Calculated properties

With HISS, we obtain for a (11-20) slab of trigonal Li2ZrF6 (slab thickness = 10.0 Å) an E_vac − E_VBM of 10.75 eV.
With r²SCAN+SOC, we obtain for TiSe2 (Fd-3m) (remark: doubtful: it includes the strain energy of another functional's geometry) a formation energy from the elements of -1.28 eV atom⁻¹.
Calculations on Sr3CaZr4N8 (C2/m, #12) with MACE-MPA-0 (machine-learned potential) yield a formation energy from the elements of -1.16 eV atom⁻¹.
With r2SCAN meta-GGA, we obtain for a neutral Zr-on-Sc antisite (ZrSc) in Sc2ZrAl5 (I4/mmm, #139) (32-atom supercell) a density of electronic states g(E) within roughly 0.4 eV on either side of the Fermi level of 0.460 states/eV per atom.
Calculations on a (100) film of ZrTiAs (about 8 Å thick, with V for the outermost Ti) with DFT (PBEsol) yield a workfunction of 3.96 eV.
With HSE06 hybrid DFT, we obtain for a neutral vacant Br site (VBr) in CsInBr2 (C2/c, #15) (32-atom simulation cell, with respect to the elemental phases) (remark: doubtful: it includes the strain energy of another functional's geometry) an E_form of 3.20 eV.
Calculations on MgNiIn (Pnma, #62) with DFT (PBEsol) yield a bulk elastic modulus of 72 GPa.
Calculations on a (100) slab of V2MoB4 (Immm, #71) (slab thickness = 6.0 Å) with r2SCAN meta-GGA yield a surface formation energy of 3.57 J/m².
Calculations on the (100) surface of TiCu4 (I4/m) (11.6 Å film) with DFT (PBEsol) yield a workfunction of 4.59 eV.
With HSE06 hybrid DFT, we obtain for a (100) slab of InAlSb2 (P-4m2, #115) (slab thickness = 11.2 Å) a surface formation energy of 0.51 J/m².
Calculations on SrSnGeO5 (C2/c, #15) with HSE06 hybrid DFT yield a calculated largest E_g near the Fermi energy of 4.349 eV and a calculated occupied-unoccupied gap of 4.349 eV.
With DFT (PBEsol), we obtain for a neutral Ru-on-Al antisite (RuAl) in RuPdGaAl (Pmmm, #47) (32-atom supercell) a density of electronic states g(E) within roughly 0.4 eV on either side of the Fermi level of 0.441 states/eV per atom.
Calculations on SrCa3Ag4 (Pmm2, #25) with r2SCAN meta-GGA yield a unit cell dimension a of 4.190 Å, a lattice constant b of 4.652 Å and a c lattice constant of 11.50 Å.
Calculations on a nanosheet of Bi2Sb2Ga2Te9 with DFT-LDA yield an E_vac − E_VBM of 5.27 eV.
Calculations on a neutral vacant Hf site (VHf) (7-fold site) in Hf5ZnSb3 (P6_3/mcm, #193) (36-atom simulation cell, with respect to the elemental phases) with PET-MAD-S 1.6 (machine-learned potential) yield an E_form of 1.71 eV.
Calculations on CsK3Sc4Te8 (Imm2, #44) with PET-OMat-S (machine-learned potential) yield a transverse elastic wave velocity in the polycrystal of 1.951 km s⁻¹ and a Debye temperature from elastic wave velocities of 199.2 K.